DLPNO-CCSD(T)/CBS//B3LYP-D4 plus ωB97M-V/SMD solvation with no outer waters predicts that the aqueous equilibrium [ZrF(OH)3(H2O)2] + HF ⇌ [ZrF2(OH)2(H2O)2] + H2O (remark: not checked against measurements, and ωB97M-V/SMD's mean absolute error on binding constants is 8.1 log units) has a log10 of the equilibrium constant at 25 °C of 11.1.

ωB97M-V/C-PCM//B3LYP-D4 with no outer waters predicts that the complexation reaction [Hf(OH)₄(H₂O)₂] + C₂H₂O₄ ⇌ [Hf(C₂O₄)(OH)₂(H₂O)₃] + H₂O in aqueous medium (ligand, in any protonation state: oxalate) (remark: not checked against measurements, and ωB97M-V/SMD's mean absolute error on binding constants is 8.1 log units) has a log10 of the equilibrium constant at 25 °C of 13.8.

ωB97M-V/C-PCM//B3LYP-D4 with no outer waters predicts that [TiO(OH)₄]2- + C₆H₈O₇ = [Ti(C₆H₅O₇)(OH)₃]2- + 2 H₂O (aqueous) (ligand, in any protonation state: citrate) (remark: not checked against measurements, and ωB97M-V/SMD's mean absolute error on binding constants is 8.1 log units) has a log10 of the equilibrium constant at 25 °C of 35.3.

PBE0-D3(BJ)/SMD//B3LYP-D4 with 12 explicit outer waters predicts that the complexation reaction [B(OH)₃] + C₂H₅NO₂ ⇌ [B(C₂H₄NO₂)(OH)₂] + H₂O in aqueous medium (ligand, in any protonation state: glycinate) (remark: not checked against measurements, and ωB97M-V/SMD's mean absolute error on binding constants is 1.8 log units) has a log10 of the equilibrium constant at 25 °C of -3.4.

ωB97M-V/SMD//B3LYP-D4 with 12 explicit outer waters plus a DLPNO-CCSD(T) correction found without them predicts that the aqueous-phase conversion of [SiO(OH)₃]⁻ to [Si(C₄H₄O₅)(OH)₃]⁻ by C₄H₆O₅ with release of H₂O (ligand, in any protonation state: L-malate) (remark: not checked against measurements, and ωB97M-V/SMD's mean absolute error on binding constants is 1.8 log units) has a log10 of the equilibrium constant at 25 °C of 4.9.

PBE0-D3(BJ)/SMD//B3LYP-D4 with 12 explicit outer waters gives VO₂(H₂O)₄+ + H₃PO₄ = VO₂(H₃PO₄)(H₂O)₃+ + H₂O (aqueous) (ligand, in any protonation state: phosphate) (remark: not checked against measurements, and ωB97M-V/SMD's mean absolute error on binding constants is 1.8 log units; a species often fell apart among outer waters) a log10 of the equilibrium constant at 25 °C of -2.9.

r2SCAN-D4/SMD//B3LYP-D4 with 12 explicit outer waters gives the aqueous equilibrium [VO(OH)3] + H3PO4 + H2O ⇌ [VO2(H2PO4)(H2O)3] (ligand, in any protonation state: phosphate) (remark: not checked against measurements, and ωB97M-V/SMD's mean absolute error on binding constants is 1.8 log units) a log10 of the equilibrium constant at 25 °C of -2.6.

PBE0-D3(BJ)/SMD//B3LYP-D4 with 12 explicit outer waters predicts that the aqueous equilibrium [Sn(OH)4(H2O)2] + C6H6O2 ⇌ [Sn(C6H4O2)(OH)2(H2O)2] + 2 H2O (ligand, in any protonation state: catecholate) (remark: not checked against measurements, and ωB97M-V/SMD's mean absolute error on binding constants is 1.8 log units) has a log10 of the equilibrium constant at 25 °C of 7.2.

LC-ωPBE-D3(BJ)/SMD//B3LYP-D4 with no outer waters and a literature proton hydration energy gives the reaction [CrO₃(OH)]⁻ + Cl⁻ + H⁺ ⇌ [CrO₃Cl]⁻ + H₂O in aqueous solution (remark: not checked against measurements, and ωB97M-V/SMD's mean absolute error on binding constants is 8.1 log units) a log10 of the equilibrium constant at 25 °C of 10.1.

r2SCAN-D4/SMD//B3LYP-D4 with no outer waters predicts that the aqueous-phase conversion of [WO₃(OH)]⁻ to [WO₂(O₂)(OH)]⁻ by H₂O₂ with release of H₂O (ligand, in any protonation state: peroxide) (remark: not checked against measurements, and ωB97M-V/SMD's mean absolute error on binding constants is 8.1 log units) has a log10 of the equilibrium constant at 25 °C of 6.0.

ωB97M-V/SMD//B3LYP-D4 with 12 explicit outer waters plus a DLPNO-CCSD(T) correction found without them predicts that the aqueous-phase conversion of [Si(C₂O₄)(OH)₃]⁻ to [Si(C₂O₄)₂(OH)(H₂O)]⁻ by C₂H₂O₄ with release of H₂O (ligand, in any protonation state: oxalate) (remark: not checked against measurements, and ωB97M-V/SMD's mean absolute error on binding constants is 1.8 log units) has a log10 of the equilibrium constant at 25 °C of 3.2.

ωB97M-V/C-PCM//B3LYP-D4 with no outer waters gives the aqueous equilibrium [MoO2F3(H2O)]⁻ + HF ⇌ [MoOF4(OH)]⁻ + H2O (remark: not checked against measurements, and ωB97M-V/SMD's mean absolute error on binding constants is 8.1 log units) a log10 of the equilibrium constant at 25 °C of -3.7.

r2SCAN-D4/SMD//B3LYP-D4 with 12 explicit outer waters predicts that the complexation reaction [Ta(C₆H₄O₂)(OH)₃(H₂O)] + C₆H₆O₂ ⇌ [Ta(C₆H₄O₂)₂(OH)(H₂O)₂] + H₂O in aqueous medium (ligand, in any protonation state: catecholate) (remark: not checked against measurements, and ωB97M-V/SMD's mean absolute error on binding constants is 1.8 log units) has a log10 of the equilibrium constant at 25 °C of 2.2.

PBE0-D3(BJ)/SMD//B3LYP-D4 with no outer waters gives the aqueous-phase conversion of [AsO₂(OH)₂]⁻ to [AsO₂(C₂H₃O₂)(OH)]⁻ by C₂H₄O₂ with release of H₂O (ligand, in any protonation state: acetate) (remark: not checked against measurements, and ωB97M-V/SMD's mean absolute error on binding constants is 8.1 log units) a log10 of the equilibrium constant at 25 °C of -4.1.

ωB97M-V/SMD//B3LYP-D4 with 12 explicit outer waters predicts that the complexation reaction [Hf(OH)₄(H₂O)₂] + C₄H₆O₆ ⇌ [Hf(C₄H₃O₆)(OH)(H₂O)₄] + H₂O in aqueous medium (ligand, in any protonation state: L-tartrate) (remark: not checked against measurements, and ωB97M-V/SMD's mean absolute error on binding constants is 1.8 log units) has a log10 of the equilibrium constant at 25 °C of 10.5 and a standard Gibbs energy of reaction at 25 °C of -60.1 kJ/mol.

ωB97M-V/SMD//B3LYP-D4 with 12 explicit outer waters plus a DLPNO-CCSD(T) correction found without them gives the aqueous equilibrium [NbO(OH)4(H2O)]⁻ + C6H6O2 ⇌ [NbO(C6H4O2)(OH)2(H2O)]⁻ + 2 H2O (ligand, in any protonation state: catecholate) (remark: not checked against measurements, and ωB97M-V/SMD's mean absolute error on binding constants is 1.8 log units) a log10 of the equilibrium constant at 25 °C of 9.6.

LC-ωPBE-D3(BJ)/SMD//B3LYP-D4 with no outer waters predicts that 1:1 complex formation in water (Sb(OH)₃ + NH₂OH ⇄ Sb(NH₂OH)(OH)₃) (ligand, in any protonation state: hydroxylamine) (remark: not checked against measurements, and ωB97M-V/SMD's mean absolute error on binding constants is 8.1 log units) has a log10 of the equilibrium constant at 25 °C of -2.7.

r2SCAN-D4/SMD//B3LYP-D4 with no outer waters gives the aqueous equilibrium [B(OH)4]⁻ + C2H5NO2 ⇌ [B(C2H4NO2)(OH)3]⁻ + H2O (ligand, in any protonation state: glycinate) (remark: not checked against measurements, and ωB97M-V/SMD's mean absolute error on binding constants is 8.1 log units) a log10 of the equilibrium constant at 25 °C of 0.3.

r2SCAN-D4/SMD//B3LYP-D4 with no outer waters and a literature proton hydration energy predicts that the aqueous equilibrium [GeCl3(OH)2]⁻ + Cl⁻ + H⁺ ⇌ [GeCl4(OH)(H2O)]⁻ (remark: not checked against measurements, and ωB97M-V/SMD's mean absolute error on binding constants is 8.1 log units) has a log10 of the equilibrium constant at 25 °C of -0.8.

PBE0-D3(BJ)/SMD//B3LYP-D4 with no outer waters predicts that [MoO₄]2- + HF = [MoO₃F(OH)]2- (aqueous) (remark: not checked against measurements, and ωB97M-V/SMD's mean absolute error on binding constants is 8.1 log units) has a log10 of the equilibrium constant at 25 °C of 0.8.

r2SCAN-D4/SMD//B3LYP-D4 with no outer waters predicts that the binding of neutral C₅H₈O₂ to [Sn(OH)₄(H₂O)₂] in water yielding [Sn(C₅H₇O₂)(OH)₃(H₂O)] and 2 H₂O (ligand, in any protonation state: acetylacetonate) (remark: not checked against measurements, and ωB97M-V/SMD's mean absolute error on binding constants is 8.1 log units) has a log10 of the equilibrium constant at 25 °C of 7.3.

PBE0-D3(BJ)/SMD//B3LYP-D4 with no outer waters gives 1:1 complex formation in water (BF(OH)₂ + HF ⇄ BF₂(OH)(H₂O)) (remark: not checked against measurements, and ωB97M-V/SMD's mean absolute error on binding constants is 8.1 log units) a log10 of the equilibrium constant at 25 °C of 1.9.

ωB97M-V/C-PCM//B3LYP-D4 with no outer waters predicts that the aqueous-phase conversion of [VO(O₂)(OH)₂]⁻ to [VO(O₂)₂(H₂O)]⁻ by H₂O₂ with release of H₂O (ligand, in any protonation state: peroxide) (remark: not checked against measurements, and ωB97M-V/SMD's mean absolute error on binding constants is 8.1 log units) has a log10 of the equilibrium constant at 25 °C of 3.5.

ωB97M-V/SMD//B3LYP-D4 with no outer waters gives the aqueous equilibrium [Sb(OH)4]⁻ + C6H6O2 ⇌ [Sb(C6H4O2)(OH)2]⁻ + 2 H2O (ligand, in any protonation state: catecholate) (remark: not checked against measurements, and ωB97M-V/SMD's mean absolute error on binding constants is 8.1 log units) a log10 of the equilibrium constant at 25 °C of 9.6 and a standard Gibbs energy of reaction at 25 °C of -55.0 kJ/mol.